Relaxed structures from a DFT study of Te on P's site at the In core of the 30° Shockley partial in InP (F-43m)

They can include metastable forms and reference structures, such as a clean host or a free molecule. Learned potentials proposed many of the starting structures, and made any amorphous part.

The defect in the dipole's cell (In288P287Te), relaxed in r2SCAN:
576
Lattice="22.3452 -20.4671 0.9988 21.172 20.4671 -0.9253 0 0 16.707" pbc="T T T"
P 13.008 9.783 -0.398
In 27.541 7.231 -0.256
P 27.511 9.783 -0.258
In 15.435 10.626 -0.271
In 29.907 10.647 -0.344
P 17.894 6.387 -0.225
P 25.139 6.378 -0.195
In 20.311 7.228 -0.19
P 20.284 9.782 -0.205
In 22.696 10.631 -0.202
P 15.47 13.19 -0.245
P 22.7 13.186 -0.162
In 17.895 14.041 -0.17
In 25.104 14.039 -0.198
In 25.205 3.826 -0.126
P 17.97 16.599 -0.076
P 25.132 16.593 -0.114
In 20.394 17.47 -0.055
In 15.857 0.44 0.037
In 22.93 0.416 0.025
P 13.521 -0.482 0.142
In 29.995 0.54 0.114
In 13.548 -3.035 0.295
In 27.985 -3.008 0.264
P 30.526 -7.244 0.403
P 33.002 -3.803 0.449
In 11.177 -6.565 0.484
In 32.959 -6.385 0.52
P 11.226 -4.051 0.496
P 8.737 -7.281 0.619
In 6.348 -3.003 0.739
In 35.448 -2.932 0.857
P 6.397 -0.441 0.874
In 4.064 0.47 0.994
P 42.971 -0.44 1.1
In 40.58 0.426 1.166
P 4.408 3.004 1.245
P 35.622 -0.396 1.268
In 6.861 3.83 1.307
P 6.922 6.387 1.423
In 35.933 3.894 1.514
P 9.976 -0.638 1.637
P 35.968 6.442 1.554
In 9.361 7.198 1.622
P 11.892 2.92 1.72
P 33.526 3.125 1.686
In 31.147 7.292 1.696
P 31.131 9.836 1.726
In 11.8 10.649 1.679
In 14.302 3.822 1.847
P 14.245 6.379 1.767
P 28.755 6.415 1.833
P 16.655 9.784 1.827
In 26.308 10.633 1.838
In 28.802 3.868 1.917
P 21.523 6.377 1.905
In 16.668 7.226 1.854
In 23.93 7.228 1.895
P 23.902 9.782 1.883
In 19.074 10.632 1.882
P 19.094 13.19 1.921
P 26.305 13.187 1.875
In 21.508 14.045 1.936
P 31.273 -0.461 2.037
P 19.181 2.974 1.956
P 26.418 2.972 1.963
In 21.589 3.823 1.972
P 21.57 16.603 2.029
In 23.98 17.471 2.001
P 24.142 -0.449 2.123
In 12.245 0.41 2.145
In 19.342 0.426 2.136
In 26.524 0.418 2.109
In 21.94 -16.618 2.248
P 16.945 -0.429 2.187
P 19.533 -17.482 2.294
P 22.006 -14.061 2.334
In 24.422 -13.213 2.342
In 21.99 -6.397 2.344
P 21.921 -3.842 2.267
In 17.1 -2.982 2.301
In 24.331 -3 2.28
In 33.524 0.666 2.337
In 17.202 -13.19 2.394
P 24.443 -10.654 2.374
P 17.2 -10.638 2.425
In 19.609 -9.795 2.376
In 26.864 -9.815 2.421
P 26.851 -7.254 2.391
P 19.58 -7.24 2.359
In 14.752 -6.404 2.447
P 29.221 -3.853 2.378
P 14.708 -3.849 2.409
In 31.634 -2.977 2.432
In 29.274 -6.415 2.472
In 9.964 -3.101 2.48
P 31.728 -10.692 2.569
In 12.375 -9.814 2.564
P 12.357 -7.267 2.608
P 34.176 -7.244 2.63
In 7.532 -6.432 2.715
In 36.607 -6.408 2.834
P 7.56 -3.883 2.777
In 7.828 0.43 2.806
P 36.669 -3.846 2.928
In 39.117 -3.01 3.02
P 2.981 -0.438 3.101
P 39.377 -0.46 3.232
In 0.595 0.437 3.16
In 36.989 0.375 3.339
P 8.136 2.929 3.378
P 37.101 2.959 3.562
In 10.593 3.721 3.749
P 10.586 6.306 3.732
In 34.774 7.274 3.66
In 32.375 3.992 3.798
P 32.343 6.518 3.788
In 13.003 7.203 3.841
P 13.012 9.777 3.785
In 29.923 10.665 3.825
In 27.544 7.256 3.923
P 27.52 9.807 3.919
In 15.435 10.631 3.907
P 15.462 13.195 3.934
P 15.525 2.968 3.973
P 30.031 2.973 3.966
In 17.949 3.816 4.03
In 25.205 3.83 4.043
P 17.887 6.373 3.954
P 25.146 6.384 3.98
In 20.304 7.223 3.988
P 20.286 9.781 3.971
In 22.698 10.636 3.975
P 22.716 13.194 4.013
In 17.887 14.039 4.012
In 25.124 14.056 3.977
In 30.116 0.394 4.149
P 22.808 2.972 4.068
P 17.952 16.597 4.114
P 25.192 16.616 4.06
In 20.372 17.465 4.126
P 27.727 -0.451 4.209
P 20.569 -0.44 4.215
In 15.657 0.423 4.237
In 22.955 0.421 4.204
P 23.133 -17.473 4.333
In 25.554 -16.612 4.34
In 18.322 -16.626 4.39
P 25.629 -14.055 4.434
In 20.798 -13.208 4.427
P 23.205 -7.245 4.439
P 18.315 -3.843 4.382
P 25.557 -3.849 4.386
In 20.714 -2.991 4.351
In 27.971 -2.995 4.438
P 13.22 -0.437 4.37
P 18.389 -14.064 4.469
In 28.055 -13.212 4.503
P 20.811 -10.649 4.462
P 28.091 -10.648 4.52
In 16.002 -9.798 4.525
In 23.226 -9.803 4.459
P 15.974 -7.248 4.519
In 18.376 -6.396 4.451
In 25.623 -6.407 4.469
In 13.476 -2.986 4.476
P 13.601 -10.653 4.619
In 30.52 -9.804 4.636
P 30.534 -7.227 4.578
P 32.993 -3.735 4.563
In 11.114 -6.355 4.67
In 32.954 -6.323 4.674
P 11.059 -3.766 4.69
P 8.732 -7.252 4.794
In 6.436 -2.997 4.907
In 35.465 -2.971 5.022
P 6.743 -0.439 4.999
In 4.301 0.43 5.135
In 33.606 0.657 5.135
P 42.891 -0.443 5.288
In 40.505 0.43 5.362
P 4.447 2.984 5.411
P 35.85 -0.47 5.473
In 6.886 3.816 5.463
P 6.934 6.379 5.585
In 35.958 3.902 5.666
P 35.979 6.448 5.734
P 33.568 3.11 5.849
In 9.367 7.202 5.789
In 11.797 10.668 5.846
P 11.841 2.883 5.927
P 14.233 6.354 5.95
In 31.133 7.312 5.888
P 31.126 9.85 5.907
In 14.272 3.789 6.037
In 28.803 3.845 6.027
P 28.753 6.402 5.998
In 16.657 7.214 6.03
P 16.652 9.775 6.001
In 26.304 10.634 6.015
P 19.186 2.975 6.131
P 26.413 2.975 6.132
In 21.594 3.825 6.147
P 21.523 6.378 6.081
In 23.931 7.227 6.067
P 23.9 9.781 6.06
In 19.073 10.625 6.057
P 19.099 13.184 6.093
P 26.297 13.184 6.058
In 21.512 14.045 6.107
P 31.486 -0.382 6.194
P 21.579 16.603 6.193
In 23.988 17.48 6.158
P 16.961 -0.439 6.285
P 24.143 -0.445 6.308
In 19.351 0.425 6.274
In 26.528 0.422 6.279
In 21.927 -16.613 6.425
P 19.517 -17.479 6.467
P 22.001 -14.056 6.51
In 24.416 -13.199 6.519
P 24.446 -10.641 6.549
P 19.581 -7.237 6.544
In 21.991 -6.395 6.524
P 14.708 -3.857 6.536
P 21.921 -3.84 6.454
P 29.26 -3.816 6.539
In 17.099 -2.989 6.458
In 24.33 -2.996 6.459
In 17.211 -13.186 6.57
P 17.204 -10.633 6.609
In 19.612 -9.792 6.556
In 26.869 -9.8 6.6
P 26.866 -7.237 6.566
In 14.758 -6.41 6.605
In 29.289 -6.382 6.644
In 31.682 -2.911 6.587
In 12.1 0.399 6.566
P 31.73 -10.688 6.741
In 12.375 -9.819 6.699
P 12.359 -7.273 6.697
P 34.165 -7.222 6.787
In 7.527 -6.446 6.904
In 9.927 -3.098 6.918
In 36.601 -6.408 7.02
P 7.529 -3.901 6.998
P 36.655 -3.849 7.125
In 39.096 -2.996 7.206
P 3.013 -0.426 7.187
In 7.684 0.449 7.232
In 0.621 0.439 7.272
P 39.33 -0.444 7.453
In 36.948 0.458 7.579
P 8.091 2.967 7.58
P 9.932 -0.628 7.746
P 37.108 3.011 7.746
In 34.765 7.29 7.832
In 10.562 3.742 7.944
In 32.357 3.933 7.922
P 10.576 6.321 7.909
P 32.351 6.478 7.948
In 12.998 7.21 8.013
P 13.01 9.783 7.95
In 29.905 10.652 8.007
P 15.555 2.973 8.147
P 29.997 3.017 8.123
P 17.894 6.387 8.13
In 27.538 7.238 8.089
P 20.285 9.783 8.15
P 27.51 9.789 8.094
In 15.437 10.627 8.082
P 15.472 13.19 8.106
In 30.168 0.471 8.189
P 22.806 2.97 8.246
In 17.965 3.836 8.201
In 25.207 3.826 8.216
P 25.139 6.38 8.157
In 20.311 7.229 8.164
In 22.696 10.632 8.152
P 22.7 13.187 8.193
In 17.896 14.039 8.182
In 25.104 14.041 8.157
P 25.132 16.594 8.241
P 27.784 -0.43 8.349
P 17.971 16.597 8.275
In 20.395 17.469 8.297
P 20.528 -0.434 8.396
In 15.855 0.44 8.392
In 22.927 0.417 8.377
P 23.14 -17.473 8.497
In 25.563 -16.613 8.498
In 20.699 -2.985 8.528
P 13.52 -0.481 8.496
In 18.339 -16.613 8.573
P 18.396 -14.055 8.648
P 25.633 -14.056 8.599
In 20.804 -13.202 8.607
P 20.82 -10.645 8.639
In 23.233 -9.798 8.637
P 23.216 -7.24 8.615
In 18.363 -6.389 8.629
In 25.633 -6.396 8.641
P 18.294 -3.833 8.562
P 25.575 -3.838 8.558
In 13.548 -3.034 8.648
In 27.99 -2.978 8.589
In 28.062 -13.223 8.669
P 28.092 -10.656 8.694
In 15.987 -9.791 8.701
P 15.955 -7.236 8.699
P 32.98 -3.742 8.739
P 13.576 -10.623 8.796
In 30.519 -9.807 8.809
P 30.531 -7.229 8.751
In 11.177 -6.563 8.837
In 32.951 -6.328 8.845
P 11.226 -4.049 8.849
P 8.737 -7.276 8.972
In 6.349 -3.003 9.093
In 35.427 -2.939 9.196
P 6.396 -0.441 9.228
In 4.063 0.471 9.348
P 42.981 -0.44 9.448
In 40.594 0.429 9.506
P 35.662 -0.403 9.61
P 4.407 3.005 9.598
In 6.861 3.832 9.66
P 6.922 6.389 9.775
In 35.944 3.897 9.854
P 35.973 6.445 9.903
P 9.975 -0.638 9.991
P 33.525 3.161 10.005
In 9.361 7.201 9.973
In 31.144 7.306 10.043
In 11.799 10.656 10.02
P 11.892 2.92 10.074
P 14.245 6.38 10.12
P 31.13 9.847 10.079
In 14.301 3.823 10.201
In 28.805 3.87 10.214
P 28.756 6.418 10.172
In 16.668 7.227 10.208
In 23.931 7.229 10.246
P 16.655 9.785 10.181
P 23.903 9.783 10.237
In 19.074 10.632 10.237
In 26.309 10.633 10.192
P 26.305 13.187 10.23
P 31.295 -0.46 10.291
P 19.181 2.976 10.31
P 26.423 2.977 10.308
In 21.59 3.825 10.323
P 21.523 6.379 10.259
P 19.093 13.191 10.276
In 21.508 14.046 10.291
In 26.547 0.422 10.413
P 21.569 16.603 10.384
In 23.98 17.471 10.355
P 16.944 -0.428 10.541
P 24.16 -0.443 10.464
In 12.244 0.41 10.5
In 19.341 0.427 10.49
In 33.534 0.683 10.536
P 19.534 -17.479 10.644
In 21.942 -16.616 10.6
P 21.928 -3.837 10.621
In 24.34 -2.995 10.629
P 22.008 -14.058 10.686
In 17.206 -13.186 10.745
In 24.424 -13.21 10.694
P 24.446 -10.65 10.726
In 19.612 -9.791 10.728
P 19.584 -7.236 10.712
P 26.857 -7.247 10.743
In 21.994 -6.393 10.695
P 29.231 -3.842 10.711
In 17.101 -2.98 10.655
P 17.204 -10.634 10.777
In 26.867 -9.81 10.773
In 14.753 -6.402 10.8
In 29.28 -6.407 10.82
P 14.709 -3.847 10.762
In 9.964 -3.101 10.834
In 31.647 -2.971 10.762
P 31.729 -10.689 10.918
In 12.376 -9.81 10.915
P 34.175 -7.234 10.95
P 12.357 -7.263 10.961
In 7.533 -6.432 11.07
P 7.56 -3.883 11.131
In 36.606 -6.406 11.183
In 7.827 0.43 11.159
P 36.664 -3.843 11.271
In 39.116 -3.014 11.369
P 2.979 -0.437 11.456
In 0.593 0.438 11.514
P 39.412 -0.466 11.578
In 37.037 0.374 11.672
P 8.135 2.929 11.732
P 37.101 2.962 11.912
In 34.782 7.284 12.007
In 10.593 3.722 12.102
In 32.399 4.019 12.13
P 10.585 6.307 12.084
P 32.347 6.539 12.135
P 13.009 9.781 12.131
In 13.001 7.207 12.191
In 29.924 10.664 12.183
In 30.033 0.507 12.258
P 15.526 2.969 12.327
P 30.03 3.047 12.301
P 17.887 6.374 12.308
P 25.148 6.386 12.332
In 20.304 7.224 12.342
In 27.549 7.249 12.271
P 20.286 9.781 12.325
P 27.523 9.801 12.272
In 15.432 10.633 12.259
In 22.699 10.635 12.329
P 15.458 13.198 12.286
In 25.124 14.055 12.332
P 22.81 2.972 12.419
In 17.95 3.817 12.383
In 25.205 3.833 12.385
P 22.716 13.194 12.367
In 17.884 14.04 12.366
P 25.192 16.615 12.415
P 27.72 -0.45 12.543
In 22.964 0.422 12.545
P 17.947 16.599 12.468
In 20.369 17.465 12.48
P 20.576 -0.438 12.564
In 15.657 0.424 12.592
P 23.132 -17.472 12.687
In 18.324 -16.624 12.741
In 25.553 -16.612 12.694
P 18.318 -3.84 12.736
P 25.57 -3.843 12.739
In 20.718 -2.989 12.703
P 13.22 -0.437 12.724
P 18.392 -14.062 12.821
P 25.628 -14.056 12.787
In 20.801 -13.207 12.78
P 20.813 -10.647 12.815
In 23.228 -9.8 12.811
P 23.208 -7.241 12.791
In 18.379 -6.393 12.803
In 25.627 -6.404 12.818
In 13.476 -2.986 12.829
In 27.99 -3 12.77
In 28.055 -13.214 12.855
P 28.09 -10.651 12.873
In 16.006 -9.793 12.877
P 15.976 -7.244 12.872
P 30.533 -7.231 12.928
P 33.005 -3.764 12.9
P 13.604 -10.644 12.971
In 30.519 -9.809 12.987
In 11.114 -6.356 13.024
In 32.966 -6.358 13.01
P 11.059 -3.766 13.044
P 8.732 -7.253 13.149
In 6.435 -2.997 13.262
In 33.817 0.783 13.293
In 35.472 -2.981 13.374
P 6.741 -0.439 13.353
In 4.298 0.429 13.49
P 42.89 -0.443 13.644
In 40.505 0.431 13.725
P 35.92 -0.485 13.816
P 4.446 2.983 13.765
In 6.885 3.815 13.816
P 6.933 6.377 13.939
In 35.979 3.93 14.022
P 35.986 6.469 14.086
In 9.366 7.199 14.142
P 33.581 3.147 14.195
In 31.14 7.303 14.249
In 11.798 10.658 14.2
P 11.841 2.884 14.28
P 14.231 6.357 14.302
P 31.128 9.844 14.263
In 14.272 3.791 14.39
In 28.787 3.849 14.389
P 21.524 6.377 14.434
P 28.754 6.403 14.354
In 16.656 7.215 14.383
In 23.932 7.225 14.421
P 16.65 9.776 14.354
P 23.901 9.779 14.413
In 19.071 10.626 14.411
In 26.307 10.628 14.369
P 19.097 13.185 14.447
P 26.298 13.18 14.412
P 19.188 2.975 14.483
P 26.403 2.981 14.485
In 21.596 3.824 14.499
In 21.511 14.045 14.461
P 21.577 16.603 14.547
In 23.986 17.48 14.512
P 16.965 -0.438 14.637
Te 31.512 -0.376 14.593
In 19.356 0.425 14.625
In 26.521 0.435 14.616
P 24.143 -0.446 14.655
P 19.512 -17.478 14.822
In 21.924 -16.615 14.78
P 21.925 -3.839 14.806
In 17.1 -2.989 14.81
In 24.334 -2.997 14.811
P 21.998 -14.058 14.864
In 17.22 -13.177 14.923
In 24.413 -13.205 14.872
P 24.44 -10.647 14.903
In 19.616 -9.788 14.909
P 26.85 -7.252 14.921
P 19.582 -7.234 14.897
In 21.993 -6.394 14.877
P 14.709 -3.857 14.889
P 29.233 -3.852 14.901
In 12.1 0.4 14.919
P 17.207 -10.627 14.962
In 26.863 -9.814 14.953
In 14.758 -6.41 14.958
In 29.273 -6.424 15
In 31.707 -3.204 15
P 31.729 -10.691 15.094
In 12.375 -9.82 15.053
P 12.359 -7.274 15.051
P 34.164 -7.231 15.143
In 7.527 -6.447 15.259
In 9.927 -3.099 15.271
In 36.599 -6.411 15.376
P 7.529 -3.902 15.352
P 36.653 -3.849 15.482
P 3.01 -0.426 15.543
In 39.095 -2.992 15.562
In 0.616 0.437 15.63
In 7.684 0.448 15.585
P 39.321 -0.44 15.815
P 8.091 2.966 15.934
In 36.937 0.467 15.961
P 9.932 -0.629 16.099
P 37.102 3.019 16.107
In 34.762 7.286 16.19
In 10.562 3.741 16.297
In 32.372 3.899 16.31
P 10.575 6.32 16.264
P 32.352 6.451 16.306
In 12.997 7.21 16.368
P 15.556 2.973 16.499
P 29.979 3.048 16.502
P 22.806 2.968 16.6
In 17.965 3.835 16.554
P 27.694 -0.463 16.719
P 20.53 -0.434 16.748
P 23.138 -17.474 16.852
In 18.338 -16.614 16.932
In 25.561 -16.616 16.852
P 18.293 -3.834 16.914
P 25.566 -3.847 16.914
In 20.698 -2.986 16.88
P 18.395 -14.055 17.003
P 25.63 -14.059 16.953
In 20.803 -13.205 16.962
In 28.06 -13.229 17.023
P 28.088 -10.663 17.048
P 20.817 -10.647 16.993
In 23.23 -9.802 16.992
P 23.209 -7.245 16.969
In 18.362 -6.39 16.982
In 25.626 -6.406 17
In 15.985 -9.793 17.056
P 15.954 -7.238 17.053
P 13.573 -10.627 17.15
In 30.516 -9.82 17.166
